Crystal & Space group & Case & Method & Remark & Result \\
\hline
tetragonal Zr₃Si₅C₈ & P4̄, #81 & under biaxial strain of +1.5% in the (100) plane & DFT (PBE) & - & conduction-band effective mass 0.47 m₀ \\
orthorhombic NaIO₂F₂ & Cmcm, #63 & under biaxial strain of +1.2% in the (010) plane & DFT-LDA & - & calculated band gap 4.10 eV \\
hexagonal In₂GaAs₃ & P6₃mc, #186 & under biaxial strain of +0.5% in the (0001) plane & PET-MAD-S 1.6 (machine-learned potential) & - & V/N 26.8 Å³/atom \\
trigonal Co₃PdMn₂ & P3m1, #156 & shear strain of +6.75% between the [0001] and [112̄0] directions & DFT (r2SCAN) & - & magnetic moment per atom 1.59 μB/atom \\
cubic Rb₂KInF₆ & Fm3̄m, #225 & - & DFT (PBEsol) & - & calculated band gap 5.41 eV \\
orthorhombic PtPdSi₂ & Pmn2₁, #31 & +1.6% (001) biaxial strain, out-of-plane dimension fixed & PET-OMat-S (machine-learned potential) & - & strain energy E_s 8.292 meV per atom; mean in-plane stress (negative in compression) 5.229 GPa \\
rhombohedral LiBiO₃ & R3̄c, #167 & - & SevenNet-0 (machine-learned potential) & without LO-TO splitting & highest optical phonon frequency at Γ 573 cm-1 \\
monoclinic IrCoSi₂ & P2₁, #4 & under biaxial strain of +0.5% in the (001) plane & DFT (PBEsol) & - & unit cell dimension a 4.585 angstrom; unit-cell parameter b 4.617 angstrom; length of lattice vector c 4.551 angstrom; volumetric mass density 10.59 g/cm^3; mean nearest-neighbor separation 2.356 angstrom; minimum first-shell distance around Co 2.322 angstrom \\